When Zr2CSe (space group P63/mmc) (on the lattice of Zr2CS) is calculated with DFT-PBEsol, the N(E) within ~0.2 eV of E_F is 0.176 states/eV per atom.
When CuGaS2 (space group P4/mmm) is calculated with r²SCAN+rVV10, the N(E) within ~0.2 eV of E_F is 0.362 states/eV per atom and the ⟨v_F⟩ is 6.961 10⁵ m/s.
When titanium niobium tantalum silicide (Ti2NbTa2Si5) (space group R3m) is calculated with DFT-PBE, the N(E) within ~0.2 eV of E_F is 0.583 states/eV per atom.
We ran rSCAN on ruthenium nickel germanide (RuNiGe2) (space group P2_1/m) ((001) biaxial strain, ε = -1.2%) and found that its N(E) within ~0.2 eV of E_F is 0.281 states/eV per atom, its energy difference ΔE with respect to the unstrained lattice is 3.310 meV atom⁻¹ and its mean in-plane stress (negative in compression) is -3.156 GPa.
We ran DFT-PBE on copper cobalt aluminum oxide (CuCo2AlO4) (space group C2/m) (under 12 GPa pressure) and found that its N(E) within ~0.2 eV of E_F is 0.314 states/eV per atom.
When the Fe-Pt-Ni compound Fe2Pt3Ni3 (space group P4mm) is calculated with DFT-PBEsol, the N(E) within ~0.2 eV of E_F is 0.937 states/eV per atom, the degree of spin polarisation around E_F is -54.38 % and the largest on-site spin moment is 3.026 Bohr magnetons.
When a sheet of CuBi2S4 is calculated with DFT (LDA), the N(E) within ~0.2 eV of E_F is 0.536 states/eV per atom.
We ran DFT (LDA) on HfTiCO (space group R3m) and found that its N(E) within ~0.2 eV of E_F is 0.351 states/eV per atom and its ⟨v_F⟩ is 5.421 10⁵ m/s.
When LuNi2B2C (space group I4/mmm) (+1% biaxial strain in the (110) plane) is calculated with DFT-r2SCAN, the N(E) within ~0.2 eV of E_F is 0.479 states/eV per atom, the energy difference ΔE with respect to the unstrained lattice is 2.543 meV atom⁻¹ and the mean in-plane stress (negative in compression) is 4.153 GPa.
When lead palladium oxide (PbPdO2) (space group Imma) is calculated with DFT-PBEsol (remark: doubtful), the N(E) within ~0.2 eV of E_F is 0.072 states/eV per atom.
When the Fe-Co compound FeCo (space group Imma) is calculated with DFT-PBE, the N(E) within ~0.2 eV of E_F is 0.688 states/eV per atom, the ⟨v_F⟩ is 3.708 10⁵ m/s, the degree of spin polarisation around E_F is -58.46 % and the largest on-site spin moment is 2.667 Bohr magnetons. Measurements on FeCo (CuZn type, Pm-3m) find an ordered moment of 3 μB (for Fe, ordered state).
When zirconium niobium hafnium silicide (ZrNbHf2Si4) (space group Pmmm) is calculated with DFT-PBE, the N(E) within ~0.2 eV of E_F is 0.493 states/eV per atom.